At the PBEsol level, Zr<sub>Ga</sub> (site 1 of 3) in Ga<sub>7</sub>Te<sub>10</sub> (R32) (1 in 14) (remark: doubtful) shows a total magnetic moment per cell of 0.496 μB and a maximum site-projected spin moment of 0.178 μB.
According to PBEsol, a neutral H interstitial in ReSSe (I-4m2) (24-atom cell) (remark: doubtful) has a total magnetic moment per cell of 0.007 μB and a maximum site-projected spin moment of 0.001 μB.
At the AM05 level, V<sub>Al</sub>[0] (site 7 of 7) in Al<sub>7</sub>As<sub>2</sub>Sb<sub>5</sub> (Cm) (42-atom cell) (remark: doubtful) shows a total magnetic moment per cell of 0.339 μB and a maximum site-projected spin moment of 0.048 μB.
At the r2SCAN+D3(BJ) level, Sb<sub>P</sub> in CsVP<sub>2</sub>S<sub>7</sub> (C2) (1 in 6) shows a total magnetic moment per cell of 4 μB and a maximum site-projected spin moment of 1.803 μB.